Calculated properties

AlIRb$_{2}$S$_{2}$ in Cmmm by HSEsol => theoretical E$_{gap}$ 4.14 eV
RbAgS in Pnma by r2SCAN+rVV10 => magnetic moment 0.00 μB per atom
SrRuSiO5 in C2/c by DFT-r2SCAN => largest atom-resolved magnetic moment 0.80 μ_B, saturation magnetisation μ_0M_s 0.00 T, ferromagnetic stabilization energy relative to the lowest competing magnetic order -158.8 meV per magnetic atom
Cr$_{2}$MnNiO$_{6}$ in R3 by r2SCAN+U => heat of formation -2.00 eV per atom
Na2LiNiH6 in Fm-3m by DFT-r2SCAN => largest atom-resolved magnetic moment 0.52 μ_B, saturation magnetisation μ_0M_s 0.12 T, magnitude of the spin polarisation of the Fermi-level density of states 30 %, ferromagnetic stabilization energy relative to the lowest competing magnetic order 14 meV per magnetic atom
CrMoO$_{6}$V$_{2}$ in Pc by the learned potential PET-OMATPES, at its own relaxed structure and not DFT's => MLIP-relaxed volume 10.32 Å³/atom, formation energy ΔE$_{f}$ with structures relaxed and evaluated by a machine-learned interatomic potential -2.329 eV per atom, energy relative to competing phases from a machine-learning potential at its own optimized geometries 59 meV per atom
FeS$_{5}$Sn$_{2}$ in C222$_{1}$ by DFT-r2SCAN => largest atom-resolved magnetic moment 3.21 μ_B, saturation magnetisation μ_0M_s 0.00 T, ferromagnetic stabilization energy relative to the lowest competing magnetic order -182 meV per magnetic atom
Co3V3O8 in R-3m by DFT-r2SCAN => average volume per atom 10.2 Å³/atom